DFT results

| compound | space group | system | theory | remark | result |
|---|---|---|---|---|---|
| gaseous WCl6 | - | name: tungsten hexachloride | B2GP-PLYP-D3(BJ)//ωB97X-D3(BJ) | not checked against measurements | VIE 11.09 eV; adiabatic ionization energy 10.13 eV; E(neutral) − E(anion) with both at the neutral equilibrium geometry 3.72 eV; EA_ad 3.96 eV; VDE (anion) 4.01 eV |
| AlP | F-43m | Be on Al's site at the intrinsic stacking fault on (111), charge -1 | r2SCAN (VASP) | - | net atomic charge of Be from Bader analysis, site nearest the fault plane 1.6 e; d_min(Be–P) at the site closest to the fault plane 2.234 angstrom; off-site shift Δr(Be) at the site closest to the fault 0.01 angstrom; QTAIM charge of Be at a site remote from the fault 1.6 e; shortest Be–P bond length far from the fault 2.232 angstrom; Be off-site displacement (far from the fault plane) 0.00 angstrom |
| gas-phase dissociative ionization e⁻ + SiCl2(PMe3) → SiCl(PMe3) + Cl⁺ + 2 e⁻ | - | - | ωB97M-V//ωB97X-D3(BJ) | not checked against measurements | thermodynamic threshold (T = 0 K) 17.31 eV |
| AlH3Cl adsorbed on Al/Rh-terminated RhAl(110) | - | - | rev-vdW-DF2 | - | shortest interfacial Al–Rh bond, adsorbate Al to surface Rh 2.56 angstrom; minimum Al(ads)-Al(surf) bond distance 2.88 angstrom; shortest interfacial Cl–Al bond, adsorbate Cl to surface Al 2.50 angstrom; shortest interfacial H–Rh bond, adsorbate H to surface Rh 1.65 angstrom; adsorbate Al–Cl bond length 2.28 angstrom; length of the longest Al-H bond within the adsorbed species 1.98 angstrom |
| silicon (100) surface, 2×1 dimer reconstruction, with one hydrogen atom on each dimer atom | - | reaction Mo(C6H6)2 → Mo(C6H6)* + C6H6, 1.18 nm² supercell | r2SCAN+rVV10 | this method missed its lab check on barriers; a lower path may exist; a structure isn't fully relaxed; other bonds change too; the saddle covers only part of the step | transition-state energy relative to the separated reactants 1.08 eV |
| F occupying the oxygen site in amorphous 2:1:1 In-Ga-Zn oxide | - | charge -1, as a fluoride ion, with two electrons trapped near it, with F bonded to In at 2.24 Å, Zn at 2.25 Å, In at 2.26 Å, In at 2.40 Å | r2SCAN meta-GGA | a learned potential made the glass | highest harmonic vibrational frequency of the defect atoms (host fixed) 340 cm⁻¹; AIM charge q(F) of that atom -0.81 e |
| indium phosphide | - | substitutional O on the P site, charge 0, spin 1/2, about Td symmetry, nucleus: P with 4 In at 2.55 to 2.58 Å, 4.09 Å from the atom with the most spin, mean of 12 alike | PBEsol on HSE06 geometries | - | ∫(ρ↑ − ρ↓) dV over the atom's Voronoi cell 0.021 electrons |
| InGaZnO4 in the amorphous phase | - | O atom (bonded to 1 In and 2 Ga; 2.72 Å from the defect) at an O vacancy (charge +2; the missing O was bonded to 2 In and 1 Ga; nearest metals Ga at 2.1 Å, In at 2.5 Å, In at 2.5 Å, Ga at 2.6 Å and Ga at 3.3 Å) | HSE06 on r2SCAN geometries | such values missed their lab check; a learned potential made the glass | ¹⁷O C_Q 5.56 MHz |
| non-crystalline In–Ga–Zn oxide with [In]:[Ga]:[Zn] = 1:1:2 | - | O atom (of a hydroxyl; neighbours Ga at 1.88 Å (which has 4 O), Zn at 2.04 Å (4 O); H at 0.981 Å; 0.98 Å from the defect) at interstitial H (charge +1; as a hydroxyl; nearest metals Ga at 2.3 Å, Zn at 2.4 Å, Ga at 2.7 Å, Zn at 2.9 Å and Ga at 3.6 Å), convolved with a 1 eV broadening function, energies calibrated on the observed peak of ZnO | LAK with a full core hole on r2SCAN geometries | such values missed their lab check; a learned potential made the glass | oxygen K-edge photoabsorption onset (defined by σ reaching 0.25 Mb) 533.76 eV; center of gravity of the O K-edge absorption from 528 to 548 eV 539.25 eV; energy of the 1st of 2 peaks in the oxygen K-edge X-ray absorption spectrum 536.4 eV; O K-edge absorption peak energy (2nd of 2 peaks) 539.0 eV |
| Al2Sc | Fd-3m, cubic | Sc vacancy | RPBE | the same calculation in r2SCAN missed its lab check on diffusion in compounds | effective defect formation energy in the stoichiometric compound at 300 °C 1.83 eV |
| PF2 adsorbed on Ni/Si-terminated NiSi(010) (axes b < a < c) | - | - | rev-vdW-DF2 | - | shortest interfacial P–Ni bond, adsorbate P to surface Ni 2.18 angstrom; shortest interfacial P–Si bond, adsorbate P to surface Si 2.33 angstrom; length of the longest F-P bond within the adsorbed species 1.62 angstrom |
| H_i defect in amorphous In-Ga-Zn oxide, cation ratio In:Ga:Zn = 1:3:6 | - | mean over 8 sites with 3 Zn around the hydroxyl's O, Fermi level at the conduction band minimum, against ½H2 | HSE06 hybrid DFT | a learned potential made the glass; not checked against measurements | E_f (q = +1) -0.55 eV |
| a-SiO2 (4.1 OH/nm²) | - | reaction OH* + OctPO3H2 → C8H18O3P* + H2O (OctPO3H2 = octylphosphonic acid), 2.90 nm² supercell | r2SCAN+rVV10 | one patch of a glass that a learned potential made; the slab has a lower form | length of the new Si-O bond in the product 1.64 angstrom |
| clean ruthenium (0001) surface | - | reaction Hf(NMe2)4 → C8H23HfN4* + H* (by C-H scission; Hf(NMe2)4 = tetrakis(dimethylamido)hafnium) at a full inhibitor layer of acetic acid (bound by AcOH → C2H3O2* + ½ H2; 7.6 per nm²), 1.57 nm² surface unit cell, gas-phase pressure of 10 Pa | transition-state theory on r2SCAN+rVV10 | not checked against measurements; a higher saddle may lie on the way; a product has no bond to the surface, and might desorb; assumes that the H is carried off; the inhibitors move aside, over an unknown barrier; with estimated vibrations | log10 of the net turnover frequency in s⁻¹ at 150 °C, neglecting competing reactions -30.8; log10 of the net turnover frequency in s⁻¹ at 250 °C, neglecting competing reactions -26.2; log10 of the net turnover frequency in s⁻¹ at 350 °C, neglecting competing reactions -23.0 |
| gas-phase reaction BH2I → BH2 + I | - | - | ωB97M(2)//PBE0-D3(BJ) | not checked against measurements | enthalpy of reaction at 298 K 362.0 kJ mol⁻¹ |
| a-TiO2 (4.1 OH/nm²) | - | reaction [C4H10O3P]H* + HfCl4 → [C4H10O3P]HfCl3* + HCl at a full inhibitor layer of butylphosphonic acid (bound by BuPO3H2 + OH* → PC4H10O3* + H2O; 3.4 per nm²), less one molecule per cell,, 1.46 nm² supercell | optB88-vdW//r2SCAN+rVV10 | not checked against measurements; an unconfirmed saddle; one patch of a glass that a learned potential made; the reference layer relaxed to a lower form | transition-state energy relative to the separated reactants -0.71 eV; activation energy from the adsorbed state 0.68 eV |
| Si-site-doped SiGe (F-43m) with 8.7×10²⁰ Ga atoms per cm³ (3.7% of that sublattice) | - | ordered-alloy model without spin-orbit coupling, periodic arrangement of neutral dopant atoms, undoped bulk r2SCAN cell dimensions | r2SCAN meta-GGA | not checked against measurements | distance of E_F below the VB edge (undoped host, equal number of holes, jellium countercharge) 0.328 eV |
| oxygen-transfer redox reaction Ni(CO)3(g) + N2O(g) → NiO(CO)3(g) + N2(g) | - | - | transition-state theory with Eckart tunneling on ωB97M-V//ωB97X-D3(BJ) | this method missed its lab check on rates; needs a change of spin, so may be far slower; a far lower saddle may exist; a path in another spin may be far faster | common logarithm of the high-pressure-limit reaction probability per collision at 100 °C on the triplet potential energy surface -31.4; common logarithm of the high-pressure-limit reaction probability per collision at 200 °C on the triplet potential energy surface -25.3; common logarithm of the high-pressure-limit reaction probability per collision at 300 °C on the triplet potential energy surface -21.4; common logarithm of the high-pressure-limit reaction probability per collision at 400 °C on the triplet potential energy surface -18.6 |
| amorphous Si3N4 film surface with NH2 and NH site densities of 4.3 and 4.3 nm⁻², respectively | - | reaction RuCpEt(CO)2 → Ru(C5H5)Et(CO)* + CO (RuCpEt(CO)2 = dicarbonyl(cyclopentadienyl)(ethyl)ruthenium), 1.16 nm² surface unit cell, gas-phase pressure of 10 Pa | transition-state theory on rev-vdW-DF2//r2SCAN+rVV10 | this method missed its lab check on sticking probabilities; an approximate top, which may be no true saddle; its edge-sharing tetrahedra may be unusually reactive; one patch of a glass that a learned potential made; the slab has a lower form; with estimated vibrations | log10 of the net turnover frequency in s⁻¹ at 150 °C, neglecting competing reactions -18.4; log10 of the net turnover frequency in s⁻¹ at 250 °C, neglecting competing reactions -15.0; log10 of the net turnover frequency in s⁻¹ at 350 °C, neglecting competing reactions -12.6; log10 of the net turnover frequency in s⁻¹ at 450 °C, neglecting competing reactions -10.9 |
| corundum (alumina) | - | substitutional Au on the Al site, net charge +2 per defect, number density 1 x 10^20/cm^3, scattering by free charge carriers excluded | r2SCAN + T-matrix and Boltzmann transport | this method missed its lab check on dopants that give free carriers; the defect's scattering is probably a little low | average phonon-defect relaxation rate 1/τ at 2 THz, force-constant change only 0.49 ns⁻¹; average phonon-defect relaxation rate 1/τ at 3 THz, force-constant change only 2.6 ns⁻¹; average phonon-defect relaxation rate 1/τ at 4 THz, force-constant change only 8.5 ns⁻¹; average phonon-defect relaxation rate 1/τ at 6 THz, force-constant change only 42 ns⁻¹; average phonon-defect relaxation rate 1/τ at 8 THz, force-constant change only 80 ns⁻¹; average phonon-defect relaxation rate 1/τ at 12 THz, force-constant change only 140 ns⁻¹ |
| gaseous BBr2I | - | name: dibromoiodoborane | B2GP-PLYP-D3(BJ)//ωB97X-D3(BJ) | not checked against measurements | E(neutral) − E(anion) with both at the neutral equilibrium geometry 0.47 eV; EA_ad 0.99 eV; VDE (anion) 1.90 eV |
| the reaction PF2O* → PFO* + F* on Rh(211) | - | - | harmonic transition-state theory on RPBE//rev-vdW-DF2 | - | log₁₀ of the forward rate constant k_f (s⁻¹) at 200 °C 3.2; log₁₀ of the forward rate constant k_f (s⁻¹) at 300 °C 4.9; log₁₀ of the forward rate constant k_f (s⁻¹) at 400 °C 6.1; log10 of the backward rate constant in site⁻¹ s⁻¹ at 300 °C and unit coverages 4.1 |
| clean p(2×2) Ge(100) with tilted (buckled) surface dimers and adsorbed SiH2Cl2 | - | molecular adsorption, coverage 0.78 nm⁻² | r2SCAN+rVV10 | at best metastable, as a reacted form is lower in r2SCAN+rVV10 | surface deformation energy 0.01 eV; deformation energy of the adsorbate 0.01 eV; interaction energy (E_int) of the distorted fragments, adsorbate and surface -0.46 eV; nonlocal dispersion contribution to the adsorption energy -0.24 eV; ΔZPE of adsorption 0.01 eV; highest harmonic wavenumber of the adsorbate 2292 cm⁻¹ |
| short-circuited TaN(110)/Hf0.5Zr0.5O2(001)/TaN(110) capacitor with a ferroelectric Pca2_1 film | - | ordered alloy, 8 cation layers thick, TaN (NaCl structure) strained to the film's in-plane lattice, single-domain state, abrupt interfaces, polarization zero at cubic fluorite | PBEsol with a finer k-mesh on r2SCAN+rVV10 geometries | the same calculation in HSE06 missed its lab check | electron Schottky barrier height with polarization pointing away from the interface 1.43 eV; Φ_n (P pointing toward the interface) 0.83 eV; E_F − E_V at the interface that the polarisation points away from 2.59 eV; Φ_p (P pointing toward the interface) 3.20 eV |